Computed values

With PET-OMAD-S (machine-learned potential), we obtain for delafossite copper indium oxide ((0001) biaxial strain, ε = +2.25%) a lowest Γ-point phonon frequency excluding acoustic modes (imaginary reported as negative) of 116.8 cm^-1.
Calculations on intermetallic HfTaNi6 [P-6m2] with MACE-MPA-0 (machine-learned potential) yield a lowest Γ-point phonon frequency excluding acoustic modes (imaginary reported as negative) of 84.93 cm^-1.
With r²SCAN, we obtain for hcp cobalt [P63/mmc] (+3.6% biaxial (0001) strain at constant perpendicular cell length) (remark: doubtful: the result may have an error that comes from the set-up or the analysis) a lowest Γ-point phonon frequency excluding acoustic modes (imaginary reported as negative) of -326.6 cm^-1.
Calculations on YScN2 [P4/mmm] with MACE-MPA-0 (machine-learned potential) yield a lowest Γ-point phonon frequency excluding acoustic modes (imaginary reported as negative) of -81.59 cm^-1.